When a surface Ru atom (bonded to 9 Ru, and to C and Si of the adsorbate; 0.1 Å above the adsorbate-free surface's top heavy atom) beside reacted SiMe3Cl (split into C3H9Si (on Ru) and Cl (on Ru)) on pristine ruthenium (0001) substrate (0.99 nm⁻² coverage) is calculated with r²SCAN on r²SCAN+rVV10 geometries (remark: other products may be lower), the Bader charge on Ru in the ground state is 0.01 e and the Bader charge of Ru with the core hole (hole charge included) is -0.26 e.